At the PBEsol level, URuGa (P6̄2m, #189) (uniaxially strained by +2.25% along [0001], zero transverse strain) shows a near-Fermi-level density of states (DOS, window half-width ≈ 0.2 eV) of 1.818 states/eV per atom, a near-EF spin polarization of 53.18 %, a maximum atom-resolved spin moment of 1.372 μB, an E(ε) − E(0) of 6.648 meV atom⁻¹ and an applied uniaxial stress (σ > 0 for tension) of 5.318 GPa.

At the HSE06 level, CaNi₂GeSi (P4/nmm, #129) shows a near-Fermi-level density of states (DOS, window half-width ≈ 0.2 eV) of 0.357 states/eV per atom.

According to OFR2, CrPd₂Ag (P4/mmm, #123) (under 8 GPa pressure) has a near-Fermi-level density of states (DOS, window half-width ≈ 0.2 eV) of 0.673 states/eV per atom, a ⟨vF⟩ of 3.690 10⁵ m/s, a near-EF spin polarization of 65.71 % and a maximum atom-resolved spin moment of 3.335 μB.

At the rev-vdW-DF2 level, CrB-type NbB (Cmcm) (+3% biaxial strain in the (010) plane, other dimensions held) shows a near-Fermi-level density of states (DOS, window half-width ≈ 0.2 eV) of 0.249 states/eV per atom and a ⟨vF⟩ of 5.371 10⁵ m/s.